Simulation summary

Compound  Case  Method  Remark  abs(E_vac(top face) − E_vac(bottom face)) [eV]
a free-standing (112) film of 8 cation layers cut from tetragonal (P42/nmc) ZrO2  indexed on a 3.6 × 3.6 × 5.2 Å cell, with 1 × (O replaced by NH) on each face per 37 Å² cell  LDA on r2SCAN+rVV10 geometries  not checked against measurements; it may have no barrier to the lower form; sensitive to the arrangement of H; only metastable  0.01
isolated slab of 6 cation layers cleaved from bulk brookite TiO2 parallel to (100)  indexed in a 9.2 × 5.4 × 5.1 Å basis, double-sided HCl adsorption, 1 per side per 28 Å² cell  r2SCAN on r2SCAN+rVV10 geometries  not checked against measurements; sensitive to the arrangement of H  0.01